DFT results

Task: estimate the rSCAN result for Z phase (NbCrN).
Answer: DOS within ~0.2 eV of EF 0.387 states/eV per atom

Q: What does WC give for the chromium iron gallium carbide Cr3Fe3Ga2C2 [P-4m2]?
A: The DOS within ~0.2 eV of EF is 0.850 states/eV per atom, the spin polarization near the Fermi level is -16.06 % and the largest on-site spin moment is 1.332 μ_B.